Simulation summary

Within transition-state theory on HSE06-D3(BJ)//r²SCAN+rVV10 (no better than guessing on published processes), the initial uptake of tricarbonyl(trimethylenemethane)ruthenium after the inhibitor trimethoxy(propyl)silane (100 Pa; a full layer wherever it stays) on hydrogen-terminated silicon (100) (2×1, one hydrogen per dimer atom) compared to amorphous SiO$_{2}$ with 4.1 OH groups per square nanometer (precursor gas at 10 Pa) (remark: r2SCAN+rVV10 missed its lab check on sticking probabilities; first steps on ideal surfaces, not a film's selectivity; one patch of a glass that a learned potential made; the limits are for a further step that takes 1 s or no time; the reference surface relaxed to a lower form; the slab has a lower form; this approach missed its lab check on selectivity; uptake on H-terminated Si is rough) is found to have a lower bound on log10 of the ratio of the uptake rate on H-terminated Si to that on SiO$_{2}$ at 250 °C of -7.3, a lower bound on log10 of the ratio of the uptake rate on H-terminated Si to that on SiO$_{2}$ at 350 °C of -5.8, an upper bound on log10 of the ratio of the uptake rate on H-terminated Si to that on SiO$_{2}$ at 250 °C of -5.1 and an upper bound on log10 of the ratio of the uptake rate on H-terminated Si to that on SiO$_{2}$ at 350 °C of -1.9.